First-principles data

PBEsol on HSE06 geometries run on monoclinic HfO2 (space group P21/c), interstitial Ru, charge -1, spin 1/2, about C1 symmetry, nucleus: Hf with 7 O at 2.06 to 2.32 Å and 1 Ru at 2.68 Å, 2.68 Å from the atom with the most spin (remark: hardly checked against measurements for such a metal; this charge is never the stable one; the isotropic part lacks core polarization) finished: ¹⁷⁷Hf isotropic hyperfine parameter a_iso = 9.07 MHz, ¹⁷⁷Hf anisotropic hyperfine parameter b (A∥ = a + 2b) = 1.63 MHz
DD-PBE0 on HSE06 geometries run on ordered Hf0.5Zr0.5O2 (space group Pc, No. 7), vacancy–hydrogen defect pair (V_O–H_i), polar orthorhombic phase, Hf and Zr in alternate (001) planes, charge -2, spin 1/2, on the O site with 1 Hf and 2 Zr at a mean 2.11 Å, about C1 symmetry, nucleus: Hf with 7 O at 2.05 to 2.24 Å, 3.55 Å from the atom with the most spin (remark: hardly checked against measurements for such a metal; the isotropic part lacks core polarization) finished: ¹⁷⁷Hf isotropic hyperfine parameter a_iso = 10.4 MHz, ¹⁷⁷Hf anisotropic hyperfine parameter b (A∥ = a + 2b) = 0.21 MHz
r²SCAN on HSE06 geometries run on hafnon (HfSiO4), silicon vacancy, charge -1, spin 1/2, about C1 symmetry, nucleus: Hf with 8 O at 1.95 to 2.36 Å, 4.26 Å from the atom with the most spin (remark: the isotropic part lacks core polarization) finished: ¹⁷⁷Hf isotropic hyperfine parameter a_iso = 8.12 MHz, ¹⁷⁷Hf anisotropic hyperfine parameter b (A∥ = a + 2b) = 0.72 MHz